{"formula": "TaCoSi", "sg": "F-43m", "xc": "r²SCAN+rVV10", "E_form [eV per atom]": -0.6}